Within LDA, Si5GeN8 (Pm) (remark: doubtful: it includes the strain energy of another functional's geometry) is found to have a formation enthalpy of -1.21 eV/atom.
Sn3SSe5 (Cm) was studied in LDA (remark: doubtful: it includes the strain energy of another functional's geometry), where its formation enthalpy equals -0.34 eV/atom.
KAgSiO3 (C2/c, No. 15) was studied in PBE0@PBE, where its calculated bandgap energy equals 3.82 eV.
A sheet of NiPSe2S was studied in PBE (remark: not the ground state), where its average nearest-neighbor distance ⟨d_NN⟩ equals 2.211 Å, its thickness t measured between outermost atomic centres equals 3.227 Å, its cell length a equals 6.085 Å, its unit cell dimension b equals 10.47 Å, its mean nearest-neighbour (NN) separation for sulfur equals 2.072 Å and its mean nearest-neighbour (NN) separation for selenium equals 2.235 Å.